First-principles data

- reaction Si2Cl6* → 2 SiCl3* on Si/Ti-terminated C54-TiSi2(131) (axes a < b < c): optB88-vdW//rev-vdW-DF2 (remark: the same calculation in rev-vdW-DF2 missed its lab check; the path may rise further; only an estimate, as no saddle converged) activation energy from the adsorbed reactant 0.44 eV, TS energy vs. gas-phase reactant -0.86 eV
- rutile stannic oxide (P42/mnm), N(O)-Al(Sn) pair, charge +4, C1 symmetry, local vibrational mode: the 6th highest of 6 found about its light atoms, in a phonon gap: r²SCAN (remark: its lab check passed, but had no case like this; the defect has a further local mode, which wasn't calculated) harmonic wavenumber ν̃ 415 1/cm, harmonic wavenumber after ¹⁴N → ¹⁵N isotopic substitution at the defect N atom 413 1/cm
- pristine Al(111), Co atom (in C11H10Co2O5; bonded to 5 C, and to Al of the surface) of the adsorbed product of the step CCTBA → CO* + C11H10Co2O5* (CCTBA dissociates at its Co-C bond), adsorption density 0.91 nm⁻²: r2SCAN ΔSCF on r2SCAN+rVV10 geometries (remark: its lab check passed, but had no case like this; its calibration, in a metal, may not carry over; the product may have lower forms; less sure for a transition metal in a compound) BE(Co 2p3/2) relative to the Fermi edge with single-line experimental calibration 780.41 eV
- substrate-free film of 7 cation layers cut parallel to (0001) from a wurtzite-type GaN crystal (P63mc), p(2×2), +P face capped with 3 OH⁻ and −P face with 3 H⁺, 1 In on Ga sites per 35 Å², dopants in the top cation layer of the −P face: r2SCAN+rVV10 (remark: not checked against measurements) mean doping-induced bond-vector change in cation layer 7 from the positive polar face 0.10 angstrom